{"formula": "the aqueous cleavage of the Si-Si bond of SiHF2-SiH3 (a cluster model of silicon) by OH⁻", "case": "3 further explicit waters, etchant at 1 mol/L, associative path", "xc": "PBE0-D3(BJ)/SMD//B3LYP-D4", "remark": "this method missed its lab check", "relative Gibbs energy of the pre-reactive complex (25 °C, separated reactants as zero) [kJ/mol]": 35.2, "Gibbs free energy at 25 °C of adduct intermediate Int1 referenced to the infinitely separated reactants [kJ/mol]": -52.2, "ΔG_TS2 (Si-Si breaking, T = 25 °C, relative to the free reactants) [kJ/mol]": -7.2, "free energy of intermediate 2, with the bond cleaved and a new group on the centre, relative to the isolated reactants at 25 °C [kJ/mol]": -16.9, "G_rel of the 3rd TS (2 H transfers, T = 25 °C, separated reactants as reference) [kJ/mol]": -16.7, "Gibbs free energy change from the separated reactants to the product complex at 25 °C [kJ/mol]": -152.5}
{"formula": "tetragonal PbTiO3(001) thin film (space group P4mm) with platinum (001) top and bottom electrodes shorted together", "case": "21 cation planes thick, ending in TiO2, fcc Pt strained to fit the film, abrupt single-domain model", "xc": "TASK on r2SCAN+rVV10 geometries", "remark": "not checked against measurements", "out-of-plane electric field E_z inside the film (negative if antiparallel to P) [MV/cm]": -1.3}
{"formula": "the gas-phase reaction GeMe3(NSi2H6) → GeMe3 + NSi2H6", "case": "NSi2H6: disilylamido", "xc": "CCSD(T)//PBE0-D3(BJ)", "remark": "not checked against measurements", "bond dissociation enthalpy at 298 K [kJ/mol]": 417.3}
{"formula": "one Mn atom on unsupported monolayer h-BN with one missing B atom", "xc": "r2SCAN+rVV10", "remark": "not checked against measurements; leaving the opening costs more", "penetration barrier through the sheet from the landing site [eV]": 0.66}
{"formula": "beta-Ga2O3", "case": "Se-on-O substitution, charge-neutral defects at 1×10²⁰ cm⁻³ on the threefold O site next to two octahedrally coordinated Ga atoms, axes chosen so that b < c < a", "xc": "r2SCAN + T-matrix and Boltzmann transport", "remark": "this method missed its lab check", "lattice thermal conductivity κ_lat in the [100] direction at 300 K [W/m-K]": 12.9, "lattice contribution to the thermal conductivity along [010] at 300 K [W/m-K]": 19.4, "lattice contribution to the thermal conductivity normal to both the a and b axes at 300 K [W/m-K]": 16.6}
{"formula": "lanthanum–lutetium neutral-atom pair in isolation", "case": "lowest electronic state identified", "xc": "scalar-relativistic r2SCAN", "energy of the next electron configuration found above the lowest at 0.6 Å separation [eV]": 0.90, "energy of the next electron configuration found above the lowest at 0.7 Å separation [eV]": 0.79, "energy of the next electron configuration found above the lowest at 0.8 Å separation [eV]": 0.51, "energy of the next electron configuration found above the lowest at 0.9 Å separation [eV]": 0.83, "energy of the next electron configuration found above the lowest at 1 Å separation [eV]": 0.82, "energy of the next electron configuration found above the lowest at 1.1 Å separation [eV]": 0.79}
{"formula": "Si(111) with a full layer of H, one on each top Si atom", "case": "etch step (*Si)2SiF2 + F2(g) → (*Si)SiF3 + *SiF (F2 breaking the Si-Si back bond; once the site has reacted with 1 HF), 1.15 nm² supercell", "xc": "HSE06-D3(BJ)//r2SCAN+rVV10", "remark": "not checked against measurements", "ΔE (separated reactants → product, best site) [eV]": -7.32}
{"formula": "bulk Mo", "sg": "Im-3m", "case": "etch reaction Mo(s) + 6 CO(g) → Mo(CO)6(g)", "xc": "r2SCAN+rVV10", "overall reaction energy, normalised to the number of atoms removed [eV]": -5.26}
{"formula": "Ti(OiPr)4 adsorbed on bare Ru(0001)", "case": "not dissociated, surface concentration 0.63E14 cm-2", "xc": "rev-vdW-DF2", "remark": "the same calculation in r2SCAN+rVV10 missed its lab check", "adsorption energy E_ads (negative = exothermic) [eV]": -2.70}
{"formula": "α-cristobalite SiO2(101) with a single-silanol density of 4.9 nm⁻²", "case": "band of the antisymmetric C-H stretch of CH3 bonded to N (the higher in wavenumber of 2 such; 2 modes per cell) at the reacting site after the step O-H* + SiMe2(NMe2)2 → O-SiMe2(NMe2)* + HNMe2, 1.6 nm² surface cell", "xc": "rev-vdW-DF2", "remark": "the product may have lower forms", "average bond length for the stretching mode [Å]": 1.100}
{"formula": "gas-phase dissociation SiF3(Me-amd) → SiF2(Me-amd) + F", "case": "Me-amd: N,N'-dimethylacetamidinato", "xc": "B2GP-PLYP-D3(BJ)//ωB97X-D3(BJ)", "remark": "not checked against measurements", "bond cleavage energy at 0 K [eV]": 6.88}
{"formula": "InGaZnO4", "sg": "P2/m", "case": "N–vacancy defect pair (N_O–V_Zn), Ga and Zn ordered in rows, charge -2, spin 1/2, on the O site with 2 Ga and 2 Zn at a mean 2.03 Å, about Cs symmetry, nucleus: O with 2 Ga at 1.82 Å and 1 Zn at 2.15 Å, 3.09 Å from the atom with the most spin", "xc": "r2SCAN on HSE06 geometries", "remark": "in a test radical the isotropic part was over 25% off the all-electron value", "¹⁷O isotropic hyperfine coupling constant [MHz]": -3.27, "anisotropic ¹⁷O hyperfine coupling constant b (A∥ = a + 2b) [MHz]": -1.70}
{"formula": "gas-phase dissociative ionization e⁻ + SH(NMe2) → SH + NMe2⁺ + 2 e⁻", "xc": "B2GP-PLYP-D3(BJ)//ωB97X-D3(BJ)", "remark": "not checked against measurements; a ground state's spin is unsure; the ion is taken intact, though it has a lower isomer", "minimum energy thermochemically required for the reaction at 0 K [eV]": 11.26}
{"formula": "the gas-phase dissociative ionization e⁻ + C2HF → C2H + F⁺ + 2 e⁻", "case": "parent molecule: fluoroacetylene", "xc": "CCSD(T)//ωB97X-D3(BJ)", "minimum energy thermochemically required for the reaction at 0 K [eV]": 22.85}
{"formula": "hexafluorobutadiene adsorbed on bare cubic TaN(100), distorted", "case": "not dissociated, surface concentration 0.65E14 cm-2", "xc": "r2SCAN+rVV10", "remark": "the thin slab distorts; the surface is metastable, as it has a lower form; at best metastable, as a reacted form is lower in r2SCAN+rVV10", "deformation energy of the surface [eV]": 0.65, "energy cost of distorting the adsorbate from its free geometry to its adsorbed geometry [eV]": 4.10, "interaction energy of the deformed adsorbate and surface [eV]": -8.20, "adsorption energy contribution from nonlocal vdW correlation [eV]": -0.65}
{"formula": "gas-phase reaction TiCl3Br → TiCl3 + Br", "xc": "ωB97M(2)//PBE0-D3(BJ)", "bond dissociation enthalpy at 298 K [kJ/mol]": 316.0}
{"formula": "gas-phase dissociative ionization e⁻ + SiH2(NEtMe) → SiH2⁺ + NEtMe + 2 e⁻", "xc": "PBE0-D3(BJ)//ωB97X-D3(BJ)", "remark": "not checked against measurements", "minimum energy thermochemically required for the reaction at 0 K [eV]": 11.97}
{"formula": "splitting of Si(OH)3-OH at its Si-O bond by HF2⁻ dissolved in water", "case": "associative attack at 1 molar etchant, with 3 more water molecules included explicitly", "xc": "PBE0-D3(BJ)/SMD//B3LYP-D4", "remark": "this method missed its lab check", "Gibbs free energy change from the separated reactants to the product complex at 25 °C [kJ/mol]": -4.8}
{"formula": "amorphous gallium zinc oxide with an atomic Ga:Zn ratio of 1:1", "case": "Ga atom (bonded to 4 O; 2.31 Å from the defect) at interstitial H (charge -1; as a hydroxyl; nearest metals Ga at 2.3 Å, Zn at 2.5 Å, Zn at 2.8 Å, Zn at 2.9 Å and Zn at 3.0 Å)", "xc": "LAK on r2SCAN geometries", "remark": "such values missed their lab check; a learned potential made the glass; metals trap two of the electrons, and in HSE06 such forms are almost never as stable as charge +1; includes a lasting rearrangement of the glass; the sign means little, as η is near 1", "⁷¹Ga quadrupole coupling C_Q (eQV_zz/h) [MHz]": -12.3}
{"formula": "amorphous In-Ga-Zn oxide (In:Ga:Zn = 3:2:1)", "case": "Zn atom (neighbours O at 2.00, 2.02, 2.02, 2.08 and 2.25 Å; nearest metal Zn at 2.97 Å; 2.31 Å from the defect) at interstitial H (charge 0; as H on metal; nearest metals Zn at 1.7 Å, Zn at 2.3 Å, Ga at 2.9 Å, Ga at 3.2 Å and Ga at 3.3 Å)", "xc": "HSE06 on r2SCAN geometries", "remark": "a learned potential made the glass; the structure isn't a minimum in HSE06; this form is never the stable one in HSE06", "spin-up minus spin-down s-electron count in the atomic PAW sphere [electrons]": -0.002, "n_p↑ − n_p↓ within the atomic PAW sphere [electrons]": -0.002, "d contribution to the atomic spin moment inside the PAW sphere [electrons]": 0.009}
{"formula": "gas-phase reaction e + CHClBr → CClBr + H⁺ + 2e", "xc": "r2SCAN-D4//ωB97X-D3(BJ)", "remark": "not checked against measurements", "minimum energy thermochemically required for the reaction at 0 K [eV]": 17.39}
{"formula": "tetragonal rutile SnO2", "xc": "PBEsol (partly with r2SCAN force constants) + Boltzmann transport (3- and 4-phonon and isotope scattering)", "remark": "not checked against measurements", "in-plane (⊥ c) lattice thermal conductivity at 300 K [W/m-K]": 33.1, "lattice thermal conductivity along the c axis at 300 K [W/m-K]": 49.0, "experiment": "thermal conductivity = 51.4 W/(m K) (tetragonal, single crystal, along c, 298 K, laser flash)"}
{"formula": "bare W(110)", "case": "reaction MoCl5 → MoCl4* + Cl* at a full inhibitor layer of thiophene (bound by thiophene → C4H4S*; 2.7 per nm²), less one molecule per cell,, 1.48 nm² cell, gas at 10 Pa", "xc": "transition-state theory on optB88-vdW//r2SCAN+rVV10", "remark": "not checked against measurements; with estimated vibrations", "base-10 logarithm of the unimolecular rate constant from the adsorbed state in s⁻¹ at 400 °C": 12.2}
{"formula": "interstitial H near the a-SiO2/a-InGaZnO4 interface (model 2)", "case": "0.1 Å deep in the amorphous InGaZnO4 measured from interface #1, number of bonds: 1 to O for charge +1 e, 1 to In and 1 to Zn for charge -1 e", "xc": "HISS", "remark": "one site in one model; shallow levels aren't counted", "stable charge state across the a-InGaZnO4 band gap [e]": 1}